DFT results

harmonic transition-state theory on r2SCAN+rVV10//rev-vdW-DF2 run on elementary reaction SiH2Cl2* → SiH2Cl* + Cl* on the Si-terminated (111) surface of C54-phase TiSi2 at a preadsorbed I coverage of 5.9 nm⁻², 1.36 nm² surface supercell (remark: the same calculation in rev-vdW-DF2 missed its lab check on clean surfaces' barriers; the surface itself rearranges; the layer rearranges into a lower form than its reference; the layer has a lower arrangement that the search missed; counts from the reactant's rearranged layer; the saddle is mainly another motion than the bond's breaking) finished: log₁₀ of the forward rate constant kf (s⁻¹) at 200 °C = -3.1, log₁₀ of the forward rate constant kf (s⁻¹) at 300 °C = -0.6, log₁₀ of the forward rate constant kf (s⁻¹) at 400 °C = 1.1
harmonic transition-state theory on RPBE//rev-vdW-DF2 run on the reaction Zr(C2H5)Cl3* + H* → ZrCl3* + C2H6* on Al-terminated D023-ZrAl3(110) (remark: the saddle is only one stage's, and another may be higher; DFT didn't follow the whole path) finished: log10 of the forward rate constant in s⁻¹ at 200 °C, per site at unit coverages = 7.1, log10 of the forward rate constant in s⁻¹ at 300 °C, per site at unit coverages = 8.3, log10 of the forward rate constant in s⁻¹ at 400 °C, per site at unit coverages = 9.1, 300 °C reverse rate constant per site at unit coverages, log10(k/s⁻¹) = 4.4
harmonic transition-state theory on r2SCAN+rVV10//rev-vdW-DF2 run on loss of CH3 from adsorbed Al(acac)(CH3), giving Al(acac)* and CH3*, on Ru(10-11), acac: acetylacetonate (remark: the same calculation in rev-vdW-DF2 missed its lab check on barriers) finished: log₁₀ of the forward rate constant kf (s⁻¹) at 200 °C = 3.6, log₁₀ of the forward rate constant kf (s⁻¹) at 300 °C = 5.3, log₁₀ of the forward rate constant kf (s⁻¹) at 400 °C = 6.4, 300 °C reverse rate constant per site at unit coverages, log10(k/s⁻¹) = 4.8
harmonic transition-state theory on rev-vdW-DF2 run on reaction MoCp(CO)2(NO)* → MoCp(CO)(NO)* + CO* on Mo(321) precovered with 10.8 NH per nm², 1.67 nm² surface supercell (remark: this method missed its lab check on clean surfaces' barriers; the surface itself rearranges; an adsorbed state may be short-lived; it may split as it lands; the saddle has no imaginary mode on a rigid slab; an earlier saddle may be higher; may be too fast, as any rise to the separated fragments isn't counted) finished: log₁₀ of the forward rate constant kf (s⁻¹) at 200 °C = 11.8, log₁₀ of the forward rate constant kf (s⁻¹) at 300 °C = 11.5, log₁₀ of the forward rate constant kf (s⁻¹) at 400 °C = 11.3
harmonic transition-state theory on rev-vdW-DF2 run on the reaction H2* → 2 H* on Rh(111) precovered with 11.9 F per nm², 1.01 nm² cell (remark: this method missed its lab check on clean surfaces' barriers; the saddle has no imaginary mode on a rigid slab; the saddle is mainly another motion than the bond's breaking) finished: log₁₀ of the forward rate constant kf (s⁻¹) at 200 °C = 5.8, log₁₀ of the forward rate constant kf (s⁻¹) at 300 °C = 7.0, log₁₀ of the forward rate constant kf (s⁻¹) at 400 °C = 7.8, 300 °C reverse rate constant per site at unit coverages, log10(k/s⁻¹) = 12.9, common logarithm of the reaction probability per surface collision from the gas phase at 300 °C, layer blocking not included = -5.4
harmonic transition-state theory on RPBE//rev-vdW-DF2 run on surface reaction SiH2Cl2* → SiHCl2* + H* on CoSi (100), Co/Si-terminated, carrying 1.9 Cp per nm² beforehand, 1.56 nm² surface supercell finished: log₁₀ of the forward rate constant kf (s⁻¹) at 200 °C = 10.9, log₁₀ of the forward rate constant kf (s⁻¹) at 300 °C = 11.3, log₁₀ of the forward rate constant kf (s⁻¹) at 400 °C = 11.6, 300 °C reverse rate constant per site at unit coverages, log10(k/s⁻¹) = 11.1, common logarithm of the reaction probability per surface collision from the gas phase at 300 °C, layer blocking not included = -0.1
harmonic transition-state theory on RPBE//rev-vdW-DF2 run on the reaction Ru(C6H6)(chd)* → Ru(C6H6)* + chd* on Al-terminated RuAl(100) precovered with 4.3 C2H5 per nm², 1.61 nm² cell, chd: 1,3-cyclohexadiene (remark: only an estimate, as no saddle converged; may be too fast, as any rise to the separated fragments isn't counted; the reactant is unbound in this method, so this means little) finished: log₁₀ of the forward rate constant kf (s⁻¹) at 200 °C = -62.2, log₁₀ of the forward rate constant kf (s⁻¹) at 300 °C = -49.4, log₁₀ of the forward rate constant kf (s⁻¹) at 400 °C = -40.5
harmonic transition-state theory on rev-vdW-DF2 run on C2H2* → CHC* + H* step on CsCl-type RuSi(110) with Ru/Si termination and a SiCl precoverage of 9.3 nm⁻², 0.97 nm² surface supercell (remark: this method missed its lab check on clean surfaces' barriers; the surface itself rearranges; the layer rearranges into a lower form than its reference; the layer has a lower arrangement that the search missed) finished: log₁₀ of the forward rate constant kf (s⁻¹) at 200 °C = -2.1, log₁₀ of the forward rate constant kf (s⁻¹) at 300 °C = 0.7, log₁₀ of the forward rate constant kf (s⁻¹) at 400 °C = 2.7